antiperovskite Sc3InN, Sr_{In}, 1/8 substitution | SG4 | density of states within about 0.4 eV of the Fermi energy: 0.696 states/eV per atom
Cu2ZnAl2 in P2/c, Mg substituting for Zn, 1 in 6 | HISS | density of states within about 0.4 eV of the Fermi energy: 0.187 states/eV per atom
Sc4C2SbTe in P-6m2 | MS2 | density of states within about 0.4 eV of the Fermi energy: 0.313 states/eV per atom
Pt3Pd5 in R-3m, Ni_{Pd} (site 3 of 3), 1/20 substitution | r²SCAN (remark: doubtful: the cells may be in different spin or electronic states, so their differences needn't come from the stated change) | density of states within about 0.4 eV of the Fermi energy: 1.306 states/eV per atom